Within r2SCAN+rVV10, Mn3PtS8 (space group R-3m) (at 600 K) is found to have a τ_median of heat carriers along the axis of smallest κ of 26 ps. The 197Au Mössbauer spectrum of NbAuZn4 (space group P6/mmm) was studied in DFT-r2SCAN, where its quadrupole splitting (QS) at the Au site equals -2.91 mm/s, its electric field gradient V_zz at Au equals -27.5 ×10²¹ V/m² and its EFG asymmetry parameter η at the Au site equals 0.00. Ga_i in La3GaO6 (space group Cmc2_1) (in the growth that favours it most) was studied in r2SCAN with HSE06 band edges, where its defect formation energy of the +1 charge state for E_F at the valence band edge equals 0.16 eV. Within DFT-r2SCAN, Ti6AuAs2 (space group P-62m) is found to have an electric field gradient V_zz at Au of 22.3 ×10²¹ V/m², an EFG asymmetry parameter η at the Au site of 0.00, an absolute value of the nuclear quadrupole coupling constant of gold of 295 MHz and a frequency of the uppermost Au NQR line of 147 MHz. The 197Au Mössbauer parameters of CsAuP2S7 (space group C2/c) was studied in r2SCAN+rVV10, where its quadrupole splitting (QS) at the Au site equals 0.92 mm/s, its electric field gradient V_zz at Au equals 8.48 ×10²¹ V/m² and its EFG asymmetry parameter η at the Au site equals 0.39. Within r2SCAN with HSE06 band edges, La_Ba in BaSr2F6 (space group I4/mmm) (in the growth that favours it most) (remark: further charges may be stable) is found to have a defect formation energy of the +1 charge state for E_F at the valence band edge of -7.26 eV. Within r2SCAN + SOC, MnCu6Al (space group P-6m2) is found to have an anisotropy constant K of 0.065 MJ/m³ and a magnetic anisotropy ΔE of 0.039 meV per magnetic atom. Within DFT-r2SCAN, BaIr4Si4 (space group I4/m) is found to have an absolute value of the nuclear quadrupole coupling constant of iridium of 271 MHz and a frequency of the uppermost Ir NQR line of 140 MHz.